Calculated properties

Crystal  Theory  log10 of the reverse reaction rate per site in s⁻¹ at unit coverages and 300 °C  Common logarithm of the reaction probability per molecule striking the surface from the gas at 300 °C
dissociation of adsorbed CH3CH2CH2CH3 into adsorbed CH3CH2CH2CH2 and H on Mo(110)  harmonic transition-state theory on RPBE//rev-vdW-DF2  2.2  -13.3